Computed values

According to DFT-r2SCAN, NbPt2 (Fd-3m) (on the lattice of NbNi2) has a Poisson's ratio from the Hill-averaged bulk and shear moduli of 0.327, an isotropic aggregate VP of 7.583 km s⁻¹, a transverse elastic wave velocity in the polycrystal of 3.845 km s⁻¹ and a ΘD (elastic) of 549.9 K.
According to PET-OMat-S (machine-learned potential), monoclinic Fe₈PdPt₃ (P2/m, no. 10) has a Voigt–Reuss–Hill shear modulus of 47.79 GPa, a Young's modulus E in the Hill approximation of 128.7 GPa, a Poisson's ratio from the Hill-averaged bulk and shear moduli of 0.346, an isotropic aggregate VP of 4.147 km s⁻¹, a transverse elastic wave velocity in the polycrystal of 2.011 km s⁻¹ and a ΘD (elastic) of 283.8 K.
At the OFR2 level, hexagonal La₂O₄RbTl (P6̄m2, no. 187) (remark: doubtful) shows an orientationally averaged effective hole mass (harmonic average) of 1.893 m₀.
At the HSE06+D3(BJ) level, monoclinic ordered Sr₀.₅Ca₀.₅P₂O₄ (Cm, no. 8) shows a calculated lowest direct bandgap of 4.791 eV and a median energy of optical transitions of 9.650 eV.